Simulation summary

At the r2SCAN+rVV10 level, a surface N atom (bonded to 2 Si, and to Hf of the adsorbate; 0.2 Å below the adsorbate-free surface's top heavy atom; one of 3 alike) beside intact adsorbed HfCp(NMe2)3 on pristine (0001) facet of β-phase Si3N4 (coverage 0.67 per nm²) (remark: the surface is metastable, as it has a lower form; partly dissociated, with a bond stretched by over 18%; at best metastable, as a reacted form is lower) shows a length of the shortest nitrogen–silicon bond of 1.70 Å, a longest N–Si bond of 1.76 Å and a N–Hf bond length to the adsorbate of 2.44 Å.

According to optB88-vdW//rev-vdW-DF2, the reaction Pt(CH3)3(Cp)* → Pt(CH2)(CH3)2(Cp)* + H* on Si-terminated PtSi(011) (axes b < a < c) precovered with 15.8 Si per nm² (1.58 nm² cell) (remark: the same calculation in rev-vdW-DF2 missed its lab check on clean surfaces' barriers; the search may have missed a lower arrangement of the layer) has an energy barrier for the surface reaction from the adsorbed initial state of 1.77 eV and a transition-state energy referenced to the vapor-phase reactant of 0.99 eV.

According to r2SCAN-D4//ωB97X-D3(BJ), the gas-phase dissociative ionization e⁻ + BMe(NMe2) → BMe + NMe2⁺ (rearranged) + 2 e⁻ (remark: not checked against measurements) has a thermochemical threshold at 0 K of 10.32 eV.

At the r2SCAN+rVV10 level, the reaction O-SiMe2Cl* + H2O → O-SiMe2(OH)* + HCl (co-reactant's ligand exchange; following O-H* + SiMe2Cl2 → O-SiMe2Cl* + HCl; the grafted Si is bonded to one O of the surface) on a-SiO2 at a surface coverage of 4.1 OH/nm² (1.45 nm² cell) (remark: one patch of a glass that a learned potential made) shows a d_Si–O (newly formed bond, final state) of 1.66 Å and a d_H–O (newly formed bond, final state) of 0.98 Å.

At the HSE06 level, a Cl–Ga defect pair (Cl_O–Ga_Al) in alpha-Al2O3 (charge 0, spin 1/2, about C1 symmetry, nucleus: O with 3 Al at 1.81 to 1.90 Å and 1 Ga at 2.03 Å, 2.03 Å from the atom with the most spin) (remark: this charge is never the stable one) shows a Fermi contact hyperfine coupling a_iso of ¹⁷O of -152 MHz, an axial component of the ¹⁷O hyperfine tensor, (A∥ − A_iso)/2 of -18.2 MHz, a net unpaired spin inside the atomic Voronoi polyhedron of 0.116 electrons, an integrated s spin density inside the atomic PAW sphere of 0.016 electrons and a spin-up minus spin-down p occupation in the atom's PAW sphere of 0.085 electrons.

At the HSE06 ΔSCF on r2SCAN+rVV10 geometries level, a C atom (in C4H10O3P; bonded to 2 H and 2 C; one of 2 alike) of reacted BuPO3H2 (split into C4H10O3P (on Hf) and H (on O)) on hydroxylated (-111) face of monoclinic-phase HfO2 bearing 2.3 terminal and 2.3 bridging OH groups per square nanometer (coverage 0.76 per nm²) (remark: not checked against measurements; other products may be lower) shows a core-level C 1s binding-energy shift (relative to C bonded to 2 H and 2 C in gaseous BuPO3H2, a mean over 2 such atoms) of -0.26 eV.

According to ωB97X-D3(BJ), gas-phase oxidative addition of SiH2Cl2 at Rh(hfac)(CO) to form Rh(SiH2Cl)(hfac)Cl(CO) (hfac: hexafluoroacetylacetonate) has a ΔS_rxn at 298 K and 1 bar of -181.5 J/(mol K) and a ZPE correction to ΔH_rxn of 5.0 kJ/mol.

According to PW6B95-D3(BJ)//ωB97X-D3(BJ), the gas-phase reaction MoCl5 + SiH3OH → Mo(OSiH3)Cl4 + HCl (second reactant: a molecular model of a lone silanol, in its smallest model; surface modeled: silica) (remark: not checked against measurements) has a ΔHr(T = 298 K) of -33.8 kJ/mol.

According to binary-encounter-Bethe (BEB) theory on Hartree-Fock orbitals with an ωB97M-V threshold, gaseous Si(OMe)3(acac) (name: (acetylacetonato)trimethoxysilane) (remark: not checked against measurements) has a σ_ion (total, electron impact, 70 eV) of 28.1 Å², a σ_ion (total, electron impact, 100 eV) of 28.3 Å², a σ_ion (total, electron impact, 200 eV) of 23.4 Å², a σ_ion (total, electron impact, 500 eV) of 14.2 Å² and a σ_ion (total, electron impact, 1000 eV) of 8.72 Å².

At the LAK on r2SCAN geometries level, 3C-SiC (F-43m) with Zn on 3.12% of the C sites (1.5×10²¹ cm⁻³) (periodic array of neutral dopants, at the undoped r2SCAN lattice, no spin-orbit coupling) (remark: not checked against measurements; the valence band edge is ill-defined) shows a computed mean energy of the second-lowest minority-spin Zn p level in the gap (above the valence band edge) of 2.11 eV, a computed bottom of the second-lowest minority-spin Zn p level in the gap (above the valence band edge) of 2.02 eV, a computed top of the second-lowest minority-spin Zn p level in the gap (above the valence band edge) of 2.24 eV, a filling of the second-lowest minority-spin Zn p level in the gap of 1.0 % and a share on Zn of the second-lowest minority-spin Zn p level in the gap of 28 %.

At the r2SCAN+rVV10 level, Nb cluster with 4 atoms on Ir(111) (lowest flat-lying form) shows a minimum Nb–Nb distance within the cluster of 2.85 Å, a distance to the nearest surface Ir atom of 2.41 Å, an overall charge state of the cluster from Bader charge analysis of 3.21 e, a net Hirshfeld spin moment of the cluster of 1.3 μ_B and an adhesion energy of the cluster to the support, without cluster relaxation energy (positive = attractive) of 19.04 eV.

According to harmonic transition-state theory on RPBE//rev-vdW-DF2, the reaction Hf(HI)NI* → HfNI* + HI* on Hf/N-terminated HfN(100) (remark: a lower path, on which other bonds change too, may exist; freeing the products takes more than this barrier; the saddle is mainly another motion than the bond's breaking; a reactant or product has no intact minimum) has a base-10 logarithm of the forward reaction rate constant in s⁻¹ at 200 °C of 9.0, a base-10 logarithm of the forward reaction rate constant in s⁻¹ at 300 °C of 9.7 and a base-10 logarithm of the forward reaction rate constant in s⁻¹ at 400 °C of 10.1.

At the r2SCAN+rVV10 on rev-vdW-DF2 geometries level, an ordered monolayer of the carboxylic acid C12H22O2 (R-COOH → RCOO* + ½ H2, R = undec-10-enyl) on bare RuAl(110) (5.32 molecules per nm², 2 per cell) (remark: not checked against measurements; r2SCAN+rVV10's magnetism here may be an artefact) shows an energy change per molecule on reaction of the gas with the uncoated surface (negative if energy is released) of -2.29 eV and a work function of the bare surface of 4.81 eV.

At the G0W0@ωB97X-D3(BJ)//ωB97X-D3(BJ) level, gaseous SnCl2(NEtMe) (name: dichloro(ethylmethylamido)tin) (remark: not checked against measurements) shows a binding energy of the occupied level numbered 25 from the HOMO, degenerate sets counted once of 24.9 eV, a binding energy of the occupied level numbered 26 from the HOMO, degenerate sets counted once of 28.9 eV and a binding energy of the occupied level numbered 27 from the HOMO, degenerate sets counted once of 29.8 eV.

According to r2SCAN, heavily doped InSb (F-43m) with 3.12% substitution of In by Be ([Be] = 4.5×10²⁰ cm⁻³) (periodic array of neutral dopants, at the undoped r2SCAN+rVV10 lattice, no spin-orbit coupling) (remark: not checked against measurements) has a v_doped/v_undoped (band velocity at the Fermi surface, supercell folding corrected) of 0.98, a spectral weight of the unfolded band at the Fermi surface of 98 %, a Be character of the band at the Fermi surface of 0.4 % and a projected weight of the undoped band on the atom to be replaced, at the Fermi surface of 0.7 %.

According to r2SCAN+rVV10//rev-vdW-DF2, the surface reaction CH3C(O)CHCCCH_ads → CH2C(O)CHCCCH_ads + H_ads on single-crystal Rh(100) (remark: not checked against measurements) has a reaction energy relative to isolated adsorbed species, without coadsorbate interactions of -0.29 eV.